First-principles data

Ta3Nb2C2N3 (P3m1), neutral C-on-N antisite (next to 6 Nb), 40-atom cell / r2SCAN / average DOS within approximately ±0.4 eV of the Fermi level 0.462 states/eV per atom